Simulation summary

Cd3HgMn2Te6 (space group P3m1), on the lattice of Cd3HgZn2Te6 / HSE06 / frequency of the lowest Γ-point optical mode (negative values denote imaginary frequencies): 16.93 1/cm
orthorhombic TaCs3S2Se2 (space group Fmm2), ε_biax = +2% in the (001) plane, all other strains zero / MACE-MPA-0 (machine-learned potential) / frequency of the lowest Γ-point optical mode (negative values denote imaginary frequencies): 26.99 1/cm